CdZnSe$_{2}$ (P6$_{3}$mc, #186)
functional: DFT-PBE
volume per atom: 27 Å³/atom